* orthorhombic AgZnGaTe3 (C222_1): r²SCAN density 5.78 g/cm³, energy above competing phases 9 meV/atom, cohesive energy 2.74 eV/atom
* Be2TeS (I-42d): HSE calculated band gap 2.99 eV
* MgZn2(AsO4)2 (P21/c): HSE calculated least direct gap 5.01 eV, calculated band gap with spin-orbit coupling 4.89 eV
* antiperovskite Mn3PtN (Pm-3m): r²SCAN gain of a non-collinear order over the lowest collinear one 12.9 meV per magnetic atom, gain of a non-collinear order with the crystal held 13.4 meV per magnetic atom, gain of a non-coplanar order over the lowest flat or collinear one 0.0 meV per magnetic atom, gain of the lowest order found, collinear or not, over the try's own 42.1 meV per magnetic atom, angle between the nearest spins that lie on no one line 91 °, net moment per magnetic atom with spins free to turn 0.00 μB
* D019 yttrium trialuminide: GGA-PBEsol resistivity at 300 K of a square wire 8 nm wide 19.2 μΩ cm
* triclinic Cu7V6O19 (P-1): r2SCAN+U formation energy -1.75 eV/atom
* monoclinic Ta3VO8 (Cm): r²SCAN volume 13.1 Å³/atom
* rhombohedral Ba3IrAu (R3): optB86b-vdW formation energy -0.41 eV/atom
* orthorhombic Rb2VO3 (Cmce): r2SCANh volume 19.3 Å³/atom
* monoclinic Hf5NbN6 (C2/m): r²SCAN width of the clear window above the lowest plasmon 0.00 eV, width of the hyperbolic range of photon energy 0.00 eV, chroma C* 6, lightness L* 92.6, redness a* -1, yellowness b* 5
* orthorhombic ZrTiPd(0 0 1) surface (Amm2): r²SCAN surface energy 1.72 J/m2
* orthorhombic Hf2Al3 (Fdd2): r²SCAN volume 17.9 Å³/atom
* Heusler ScAu2In: r2SCAN with the coupling to phonons Sommerfeld coefficient γ in r2SCAN 6.77 mJ/(mol K²)
* orthorhombic Y2In3 (Fdd2): r²SCAN volume 26.2 Å³/atom
* Ti4Zn2O (Fd-3m): r2SCAN, from the optical spectrum plasma energy of the free electrons 1.38 eV
* hexagonal ErGaO3(21-30) surface: r²SCAN surface energy 1.12 J/m2